Formula  Case  Method  Remark  Result
the reaction SiHN(C(CH3)(NCH3))(CH3)* → SiN(C(CH3)(NCH3))(CH3)* + H* on Ru/Si-terminated CsCl-type RuSi(110)  -  optB88-vdW//rev-vdW-DF2  the same calculation in rev-vdW-DF2 missed its lab check  E_a from the adsorbed reactant 1.49 eV
reaction Ru(acac)3* → Ru(CH3C(O)CHC(CH2)O)(acac)2* + H* on Ru(0001) precovered with 7.5 H per nm²  1.59 nm² cell, acac: acetylacetonate  rev-vdW-DF2  this method missed its lab check on clean surfaces' barriers  E_a from the adsorbed reactant 0.17 eV; ΔE_TS relative to the clean surface (gas-phase reference for both) 0.45 eV